DFT results

[DFT-r2SCAN] monoclinic Sr3NiAu intermetallic (space group C2/m, no. 12), (010) facet, 8.2-Å-thick slab: avg. NN distance rNN = 2.830 Å, slab thickness between the outermost nuclei = 7.985 Å, minimum interatomic distance = 2.221 Å
[DFT-r2SCAN] tetragonal MoPt2Ag intermetallic (space group P4/mmm, no. 123), (110) facet, 7.9-Å-thick slab: avg. NN distance rNN = 2.688 Å, slab thickness between the outermost nuclei = 6.232 Å, minimum interatomic distance = 2.626 Å